{"formula": "clean Si(001)-(2×1) surface", "case": "band of the Si-Ge stretch of GeH2 bonded to C and Si (mixed with the motion of the slab's own bonds; rock of GeH2 bonded to C and Si; one mode per cell) at the reacting site after the step GeH3CH3(g) → GeH2CH3* + H* (at the two atoms of one dimer (bare Si and bare Si)), 2.4 nm² cell", "xc": "DFT (PBEsol)", "remark": "the product may have lower forms", "mean length of the bonds involved in the stretch [Å]": 2.385}
{"formula": "α-cristobalite SiO2(101) with 4.9 single silanols per nm²", "case": "band of the Si-O stretch of O bonded to Hf and Si (one mode per cell) at the reacting site after the step O-H* + Hf(MeCp)2Me(OMe) → O-Hf(MeCp)2(OMe)* + CH4, 1.6 nm² cell", "xc": "rev-vdW-DF2", "remark": "the product may have lower forms", "mean length of the bonds involved in the stretch [Å]": 1.610}
{"formula": "clean Mo(110)", "case": "band of the symmetric Mo-F stretch of F bonded to three Mo (one mode per cell) at the reacting site before the step F* + BF2* → BF3 (earlier: BF3 dissociates at its bond to F), 1.1 nm² cell", "xc": "rev-vdW-DF2", "mean length of the bonds involved in the stretch [Å]": 2.186}
{"formula": "a-InGaZnO₄ surface at a coverage of 6.9 OH/nm²", "case": "band of the O-H stretch of OH bonded to Ga (one mode per cell) at the reacting site after the step O-H* + O-ZnEt* → (O)2Zn* + C2H6 (earlier: ZnEt2 binds at O-H and loses Et as C2H6), 1.2 nm² cell", "xc": "DFT (PBEsol)", "remark": "one small patch, and a learned potential made the glass; the product may have lower forms", "mean length of the bonds involved in the stretch [Å]": 0.972}
{"formula": "(101̄0)-oriented β-Si₃N₄ with 4.5 NH₂ and 4.5 NH surface species per nm²", "case": "band of the Hf-N stretch of N bonded to two C and Hf (mixed with the rock of CH3 bonded to N; 2 modes per cell) at the reacting site after the step N-H* + Hf(NMe2)4 → N-Hf(NMe2)3* + HNMe2, 1.3 nm² cell", "xc": "DFT (PBEsol)", "remark": "the product may have lower forms", "mean length of the bonds involved in the stretch [Å]": 2.055}
{"formula": "(1̄11)-oriented monoclinic HfO₂ with a bare surface", "case": "band of the antisymmetric Hf-O stretch of O bonded to three Hf (mixed with the skeletal bend at Hf bonded to seven O; one mode per cell) at the reacting site before the step HfCl3* → HfCl2* + Cl* (earlier: HfCl4 dissociates at its bond to Cl), 1.3 nm² cell", "xc": "DFT (PBEsol)", "mean length of the bonds involved in the stretch [Å]": 1.953}
{"formula": "hydroxylated monoclinic ZrO2(001), with 7.5 bridging OH per nm²", "case": "band of the O-H stretch of OH bonded to two Zr (one mode per cell) at the reacting site before the step O-H* + SiMe3(NMe2) → O-SiMe3* + HNMe2, 1.1 nm² cell", "xc": "rev-vdW-DF2", "mean length of the bonds involved in the stretch [Å]": 0.972}
{"formula": "(NH₂ + H)/GaN(101̄0) at full coverage (one NH₂ atop each surface Ga, one H atop each surface N)", "case": "band of the N-H stretch of weakly hydrogen-bonded NH bonded to three Ga (one mode per cell) at the reacting site before the step N-H* + HfCl4 → N-HfCl3* + HCl, 1.0 nm² cell", "xc": "DFT (PBEsol)", "mean length of the bonds involved in the stretch [Å]": 1.040}
{"formula": "clean Ir(111)", "case": "band of the Si-H stretch of SiH2 bonded to three Ir (the lower in wavenumber of 2 such; one mode per cell) at the reacting site before the step SiH3* → SiH2* + H* (earlier: SiH4 dissociates at its bond to H), 1.0 nm² cell", "xc": "rev-vdW-DF2", "remark": "one H had left the Si atom beforehand, which the equation doesn't show", "mean length of the bonds involved in the stretch [Å]": 1.503}
{"formula": "clean Ru(0001)", "case": "band of the symmetric Mo-O stretch of O bonded to Mo and Ru (one mode per cell) at the reacting site before the step MoO2Cl* → MoO2* + Cl* (earlier: MoO2Cl2 dissociates at its bond to Cl), 1.0 nm² cell", "xc": "DFT (PBEsol)", "mean length of the bonds involved in the stretch [Å]": 1.782}